Calculated properties

cubic Ti3NbN4(110) surface in No. 221, terminated by half a plane of Ti2N2, with TiNbN2 beneath
functional: DFT-r2SCAN
tensile surface stress averaged over directions: 2.7 N/m

tetragonal Bi2O2Te(103) surface in No. 139, O-terminated, with Bi beneath
functional: DFT-r2SCAN
tensile surface stress averaged over directions: -0.3 N/m

triclinic C3H4KN3OS3(011) surface in No. 2, terminated by H (out of HN), with S (out of HS), H (out of HS), N (out of HN) and C beneath
functional: r2SCAN+rVV10
tensile surface stress averaged over directions: 0.2 N/m

tetragonal Nb2MoRh(101) surface in No. 123, terminated by half a plane of Mo, with Nb beneath
functional: DFT-r2SCAN
tensile surface stress averaged over directions: 2.3 N/m

ZrIr in Pm-3m, (111) surface, ending in half a plane of Ir over Zr
functional: DFT-r2SCAN
tensile surface stress averaged over directions: 2.5 N/m

Sr3Se2S in P-3m1, (10-12) surface, ending in Sr3Se2S over Sr3Se2S
functional: r2SCAN+rVV10
tensile surface stress averaged over directions: 0.8 N/m

Zn2SeS in R3m, (11-20) surface, ending in Zn2SeS over Zn2SeS
functional: DFT-r2SCAN
tensile surface stress averaged over directions: 0.3 N/m

δ-Ni2Al3(10-10) surface, terminated by half a plane of Al, with NiAl beneath
functional: DFT-r2SCAN
tensile surface stress averaged over directions: 1.1 N/m

orthorhombic Ag3AsS4(110) surface in No. 31, Ag-terminated, with S beneath
functional: DFT-r2SCAN
tensile surface stress averaged over directions: -0.4 N/m

tetragonal FeGa3(100) surface in No. 136, terminated by half a plane of Ga, with FeGa2 beneath
functional: DFT-r2SCAN
tensile surface stress averaged over directions: 1.3 N/m

tetragonal ZrTa2N(101) surface in No. 129, Zr-terminated, with Ta beneath
functional: DFT-r2SCAN
tensile surface stress averaged over directions: 3.2 N/m

orthorhombic HoCrB4(100) surface in No. 55, terminated by B (out of HoCrB2), with B, HoCrB (out of HoCrB2) and B beneath
functional: DFT-r2SCAN
tensile surface stress averaged over directions: 1.0 N/m

FeCu2Al7 in P4/mnc, (100) surface, ending in Cu over 2 Al
functional: DFT-r2SCAN
tensile surface stress averaged over directions: 1.2 N/m

orthorhombic Sc2GeS4(001) surface in No. 62, Ge-terminated, with S and S beneath
functional: DFT-r2SCAN
tensile surface stress averaged over directions: 0.3 N/m

La4Pd10In21 in C2/m, (40-1) surface, ending in In over LaIn
functional: DFT-r2SCAN
tensile surface stress averaged over directions: 0.8 N/m

tetragonal CaLa2Se4(100) surface in No. 122, terminated by half a plane of Ca, with 2 Se beneath
functional: r2SCAN+rVV10
tensile surface stress averaged over directions: 0.7 N/m

orthorhombic SrAu2SnS4(010) surface in No. 23, AuS2-terminated, with SrSn beneath
functional: r2SCAN+rVV10
tensile surface stress averaged over directions: 1.5 N/m

MnB4 in Pnnm, (101) surface, ending in B over B and Mn
functional: DFT-r2SCAN
tensile surface stress averaged over directions: 1.1 N/m

MnCoB3 in Cmcm, (131) surface, ending in CoB3 over Mn
functional: DFT-r2SCAN
tensile surface stress averaged over directions: 4.4 N/m

cubic CaNi3O4(111) surface in No. 223, terminated by half a plane of Ca, with Ni3O4 beneath
functional: r2SCAN+U
tensile surface stress averaged over directions: 0.5 N/m

chalcopyrite CdSnSb2(110) surface, CdSnSb2-terminated, with CdSnSb2 beneath
functional: r2SCAN+rVV10
tensile surface stress averaged over directions: 0.6 N/m

monoclinic Nb4RhPt3(001) surface in No. 12, terminated by half a plane of Pt, with Nb, Pt, Nb and Rh beneath
functional: DFT-r2SCAN
tensile surface stress averaged over directions: 1.8 N/m

monoclinic FeCr2Te4(100) surface in No. 12, terminated by half a plane of Cr, with 2 Te beneath
functional: DFT-r2SCAN
tensile surface stress averaged over directions: 0.5 N/m

tetragonal TiGa2(116) surface in No. 141, TiGa2-terminated, with TiGa2 beneath
functional: DFT-r2SCAN
tensile surface stress averaged over directions: 2.9 N/m

tetragonal Y2PdAl8(113) surface in No. 123, terminated by 2 Al, with YAl beneath
functional: DFT-r2SCAN
tensile surface stress averaged over directions: 1.2 N/m

Hf3Zr3GaSb2 in P-62m, (10-10) surface, ending in Zr over Sb
functional: DFT-r2SCAN
tensile surface stress averaged over directions: 0.7 N/m

monoclinic Y2PtSn(10-1) surface in No. 11, Sn-terminated, with Y beneath
functional: DFT-r2SCAN
tensile surface stress averaged over directions: 0.9 N/m

monoclinic TaAs2(20-1) surface in No. 12, As-terminated, with As and Ta beneath
functional: DFT-r2SCAN
tensile surface stress averaged over directions: 1.4 N/m

hexagonal BaIr2In9(10-10) surface in No. 191, terminated by half a plane of BaIn, with 2 In beneath
functional: DFT-r2SCAN
tensile surface stress averaged over directions: 0.5 N/m

tetragonal V8Ru(100) surface in No. 139, terminated by 3 V, with V2Ru beneath
functional: DFT-r2SCAN
tensile surface stress averaged over directions: 2.5 N/m

BiCrO4F in C2/m, (20-1) surface, ending in O over Bi
functional: DFT-r2SCAN
tensile surface stress averaged over directions: 0.2 N/m

LaAu2 in P6/mmm, (0001) surface, ending in half a plane of Au over La
functional: DFT-r2SCAN
tensile surface stress averaged over directions: 0.5 N/m